Q: What does DFT (PBEsol) give for wurtzite InN (remark: the host's gap nearly or wholly closes in this functional)?
A: The harmonic indium–nitrogen stretch constant for the 4 closest nitrogen atoms is 6.8 eV/Å².